We ran PBEsol+DMFT on Mn$_3$Pt$_2$ (P4/mmm) (uniaxial strain ε = -2% along [100]) (remark: not the ground state) and found that its theoretical band gap is 0.0 eV.